Calculations on the complex formed by chlorine in an interstitial position and substitutional antimony in diamond cubic Si (charge 0, atom: Cl with 1 Si at 2.08 Å and 1 Sb at 2.69 Å, part of the defect) with HSE06 ΔSCF on r2SCAN geometries (remark: such values missed their lab check, which had only other elements; one k-point can split like atoms by about 0.3 eV) yield a Cl 2p binding energy minus that of interstitial chlorine in charge state +1 of -1.52 eV.
Calculations on Cl on C's site next to interstitial H in 4H-SiC in P63mc (4H polytype, charge +2, on the C site with 4 Si at 1.89 Å, atom: Cl with 4 Si at 2.25 to 2.49 Å, part of the defect) with PBEsol ΔSCF on r2SCAN geometries (remark: such values missed their lab check, which had only other elements) yield a Cl 2p XPS chemical shift vs. Cl on the C site (q = +3) of -0.65 eV.
Calculations on the complex formed by a nitrogen dopant on an oxygen site and a chlorine dopant on an oxygen site in sapphire (Al2O3) (charge 0, atom: Cl with 4 Al at 2.10 to 2.28 Å, 1 N at 2.67 Å and 5 O at 2.69 to 2.73 Å, part of the defect) with HSE06 ΔSCF on r2SCAN geometries (remark: such values missed their lab check, which had only other elements) yield a Cl 2p XPS chemical shift vs. Cl on the O site (q = +1) of -0.70 eV.
Calculations on the complex formed by hydrogen in an interstitial position and a chlorine dopant on an oxygen site in monoclinic ZrO2 in P21/c, monoclinic (charge 0, on the O site with 3 Zr at 2.05 to 2.16 Å, atom: Cl with 5 Zr at 2.44 to 3.19 Å and 9 O at 2.56 to 3.02 Å, part of the defect) with r2SCAN ΔSCF (remark: such values missed their lab check, which had only other elements) yield a Cl 2p XPS chemical shift vs. Cl on the O site (q = +1) of -0.37 eV, a Cl 2p initial-state CLS vs. Cl_O (q = +1) of -0.25 eV and a final-state contribution to the Cl 2p core-level shift relative to Cl on the O site in charge state +1 of -0.12 eV.